Computed values

Formula, Space group, System, Theory, Remark, Result
NbWCN(11-20) slab, P3m1, 7.3 Å film, r2SCAN, -, density of states within about 0.2 eV of the Fermi level 0.521 states/eV per atom
AuAgIn, F-43m, "(110) surface, 11.3 Å film", PBEsol, -, density of states within about 0.2 eV of the Fermi level 0.396 states/eV per atom
MnTe (manganese telluride), Fm-3m, "(110)-oriented surface, 9.9 Å film", PBEsol, not the ground state, density of states within about 0.2 eV of the Fermi level 0.762 states/eV per atom; spin polarisation near the Fermi level -33.65 %; largest spin moment on one atom 3.977 μB
PbGe, F-43m, "(110) surface, 6.8 Å film", PBE, -, density of states within about 0.2 eV of the Fermi level 0.439 states/eV per atom